Computed values

Task: estimate the DFT-LDA result for Ni-site Co in yttrium nickel silicide (YNiSi) (space group I4_1md) (substituted fraction x = 1/10).
Answer: density of states within about 0.4 eV of the Fermi energy 0.749 states/eV per atom

Q: What does HSE06 hybrid DFT give for P substituting for Se in Pt3Bi2Se2 (space group I213) (1 in 8)?
A: The density of states within about 0.4 eV of the Fermi energy is 0.229 states/eV per atom.

Task: estimate the r2SCAN meta-GGA result for neutral interstitial N in palladium cadmium phosphide (Pd5CdP) (space group P4/mmm) (supercell of 28 atoms).
Answer: density of states within about 0.4 eV of the Fermi energy 0.314 states/eV per atom

Task: estimate the OFR2 result for a neutral W-on-Rh antisite defect (site 1 of 2) in intermetallic MgWRh6 (space group P4/mmm) (supercell of 32 atoms).
Answer: density of states within about 0.4 eV of the Fermi energy 0.813 states/eV per atom

Q: What does DFT-LDA give for N-site S in filled β-Mn-type Ni2Mo3N (substituted fraction x = 1/4)?
A: The density of states within about 0.4 eV of the Fermi energy is 0.695 states/eV per atom.

Task: estimate the DFT (PBEsol) result for Ir6Te15Se (space group P1) (middle pair).
Answer: density of states within about 0.4 eV of the Fermi energy 0.328 states/eV per atom and E_int of the pair (< 0 for attraction) -0.215 eV

Task: estimate the MS-B86bl result for Ge-site Ni in Cu2Sb-type AlMnGe (with 25% nickel).
Answer: density of states within about 0.4 eV of the Fermi energy 0.438 states/eV per atom, spin polarization near the Fermi level -14.06 %, total spin moment ms of the cell 8.785 μ_B and maximum spin magnetic moment on a single atom 2.205 μ_B

Task: estimate the DFT (PBEsol) result for intermetallic La5Ga2 (space group C2/c).
Answer: density of states within about 0.4 eV of the Fermi energy 1.163 states/eV per atom

Q: What does DFT (PBEsol) give for NaOsO3 (space group Pnma)?
A: The density of states within about 0.4 eV of the Fermi energy is 0.619 states/eV per atom.

Q: What does HSE12s give for Si-site Ga (next to 4 Pt, 3 Si and 3 Ti) in titanium platinum silicide (TiPtSi2) (space group Pmn2_1) (substituted fraction x = 1/16)?
A: The density of states within about 0.4 eV of the Fermi energy is 0.329 states/eV per atom.

Task: estimate the rev-vdW-DF2 result for S-site Br in Fe2SSe (space group P4mm) (substituted fraction x = 1/8).
Answer: density of states within about 0.4 eV of the Fermi energy 1.188 states/eV per atom, spin polarization near the Fermi level -12.84 %, total spin moment ms of the cell 43.71 μ_B and maximum spin magnetic moment on a single atom 2.748 μ_B

Q: What does r2SCAN meta-GGA give for Cu-site Fe (next to 1 Ag, 1 Co and 10 Cu) in intermetallic CoAgCu5 (space group P1) (substituted fraction x = 1/20)?
A: The density of states within about 0.4 eV of the Fermi energy is 0.400 states/eV per atom, the spin polarization near the Fermi level is -12.06 %, the total spin moment ms of the cell is 3.127 μ_B and the maximum spin magnetic moment on a single atom is 3.116 μ_B.

Task: estimate the DFT (PBEsol) result for LaRh4Hg (space group F-43m).
Answer: density of states within about 0.4 eV of the Fermi energy 1.293 states/eV per atom

Task: estimate the r2SCAN meta-GGA result for zirconium silver silicide (ZrAg2Si2) (space group Fmmm).
Answer: density of states within about 0.4 eV of the Fermi energy 0.296 states/eV per atom

Q: What does DFT-LDA give for In6Se7S (space group R3m) (large pair separation)?
A: The density of states within about 0.4 eV of the Fermi energy is 0.182 states/eV per atom.

Task: estimate the HISS result for intermetallic Ca2PtZn3Ga4 (space group P-4m2).
Answer: density of states within about 0.4 eV of the Fermi energy 0.361 states/eV per atom